Formula & Symmetry & Method & Remark & Effective mass of electrons [m_0] \\
\hline
tetragonal Al3P2As & I-4m2 & MS2 & doubtful & 0.33 \\
GeSiO4 & I-4 & GGA-PBE & - & 0.55 \\